Calculated properties

osmium ruthenium iron phosphide (OsRuFe2P4) [Pm] / r²SCAN (remark: doubtful) / net magnetic moment μ 0.04 μB per atom
Ru2CoPt4Ti [P4/mmm] / LDA (remark: not the ground state) / net magnetic moment μ 0.30 μB per atom
iron manganese selenide (FeMnSe3) [P21/m] / HSE06 / net magnetic moment μ 1.07 μB per atom
Fe-Co-Tl compound Fe4CoTl5 [P4/mmm] / N12 / net magnetic moment μ 0.95 μB per atom
Pt-Pd-Co compound Pt3PdCo4 [P4mm], ferromagnetic / LDA / net magnetic moment μ 1.04 μB per atom
lead vanadium oxide (PbVO3) [P21/m], spins antiparallel between neighbouring (010) planes / r²SCAN / net magnetic moment μ 0.00 μB per atom
Mn-Fe-Ni-Ga compound MnFeNi4Ga2 [P4/mmm], uniaxial [001] strain of +3% / MGGAC / net magnetic moment μ 1.12 μB per atom
Mn3PtNi2 [Pmma] / rev-vdW-DF2 / net magnetic moment μ 2.13 μB per atom
sodium nickel sulfide (Na2NiS2) [Ibam] / optB88-vdW (remark: not the ground state) / net magnetic moment μ 0.24 μB per atom
BaVS3 [Pm-3m], at 4 GPa / PBEsol (remark: doubtful) / net magnetic moment μ 0.07 μB per atom
iron tin silicide (Fe5Sn2Si) [Cmmm], uniaxial [010] strain of +3% / HSE06 (remark: not the ground state; doubtful: the cells may be in different spin or electronic states, so their differences needn't come from the stated change) / net magnetic moment μ 1.14 μB per atom
EuCuSH [P4/nmm] / HSE06 / net magnetic moment μ 1.75 μB per atom
HfMnIr2 [Fm-3m] / r2SCAN+rVV10 / net magnetic moment μ 1.25 μB per atom
Co3SiGe2 [P-3m1] / LDA / net magnetic moment μ 0.21 μB per atom
VNbO4 [P21/m], +2.25% shear strain between [001] and [100] / HSE06 / net magnetic moment μ 0.33 μB per atom
Mg-Mn-Au compound MgMnAu2 [Fm-3m] / TM / net magnetic moment μ 1.03 μB per atom